DFT results

With LDA, we obtain for GaBiO4 [Cmmm] (+6.75% shear strain between [100] and [001]) a strain energy of 12.20 meV per atom and a shear stress τ of 5.006 GPa.